Within r²SCAN+rVV10, MnKHO (Cmce) is found to have a volume of 15.2 Å³/atom.
cubic sodium tantalate (Pm-3m) was studied in r²SCAN, where its shear modulus equals 121.8 GPa and its Young's modulus equals 307 GPa.
Within HSE, LaLuSe3 (Cmcm) is found to have a calculated least direct gap of 1.70 eV, a density of 6.83 g/cm³ and an energy above competing phases of -8 meV/atom.
CrB-type GaSc was studied in GGA-PBE, where its shear modulus equals 42.6 GPa and its Young's modulus equals 108 GPa.
Cs3Pb2F11 (I4/mmm) was studied in GGA-PBEsol, where its volume equals 22.5 Å³/atom.
Within G₀W₀@HSE06, double perovskite LuNaCs2Cl6 (start: HSE06) is found to have a least direct gap by G0W0 from HSE06 of 8.77 eV and an excess of the least direct gap over the band gap by G0W0 from HSE06 of 0.00 eV.
Nb2CaO4 (Pc) was studied in r²SCAN, where its magnetic moment equals 0.00 μB/atom.
Within GGA-PBE, OsRe (Pmma) is found to have a bulk modulus of 386 GPa.
CuMnHf2 (P4/mmm) (double counting: fixed, kelvin: 600) was studied in PBEsol+DMFT at 600 K with a fixed double counting, where its magnetic ions' share of the states at the poorer edge of the gap by DMFT, taken as 0 if there is no gap or a wide band sets it equals 0.0 % and its mean lasting moment of the Mn atoms by DMFT equals 1.3 μB.
PbRb4O4 (P-421c) was studied in GGA-PBE, where its calculated band gap equals 1.71 eV.
Ho6Lu2N7 (Fm-3m) was studied in r²SCAN, where its volume equals 15.1 Å³/atom.
Within GGA-PBE, SrMn2Sb2 (P-3m1) is found to have a volume of 27.5 Å³/atom.
Within r²SCAN, IrSmSr (Pbcm) is found to have a formation energy of -0.55 eV/atom.
ZnAl3SiN5 (P1) was studied in r²SCAN, where its density equals 3.91 g/cm³, its energy above competing phases equals 8 meV/atom and its cohesive energy equals 5.44 eV/atom.
Ni2Mn3La (P6/mmm) was studied in r²SCAN (remark: the magnetic order is undecided), where its magnetic moment equals 0.00 μB/atom.
Within r²SCAN, SnPb2CsO6 (C2/m) is found to have a formation energy of -1.31 eV/atom.